Calculated properties

Calculations on Cr3SnS8 (R-3m) with r2SCAN yield an occupied S 3p band centre relative to E_F of -2.61 eV.

With r2SCAN, we obtain for CaGaAs (Cmcm) an occupied As 4p band centre relative to E_F of -2.95 eV.

Calculations on La4Ni3Bi8 (P-4m2) with r2SCAN+rVV10 yield an occupied Bi 6s band centre relative to E_F of -10.83 eV, a 6p-projected electron count per Bi site in the occupied bands of 3.4 and an occupied Bi 6p band centre relative to E_F of -2.49 eV.

With r2SCAN, we obtain for Y2Fe2Si2C (C2/m) an occupied C 2p band centre relative to E_F of -3.74 eV.

With r2SCAN, we obtain for Y8C3Te2 (P-1) an occupied Te 5p band centre relative to E_F of -4.16 eV.

With r2SCAN+rVV10, we obtain for La3SeS2 (Immm) an occupied S 3p band centre relative to E_F of -4.65 eV.

Calculations on La3SbTe2 (P-3m1) with r2SCAN+rVV10 yield an occupied Sb 5p band centre relative to E_F of -2.44 eV, a 5s-projected electron count per Te site in the occupied bands of 1.6, an occupied Te 5s band centre relative to E_F of -12.20 eV, a 5p-projected electron count per Te site in the occupied bands of 4.4 and an occupied Te 5p band centre relative to E_F of -3.97 eV.

Calculations on NdTe2Se (Cmcm) with r2SCAN+rVV10 yield an occupied Se 4p band centre relative to E_F of -2.74 eV.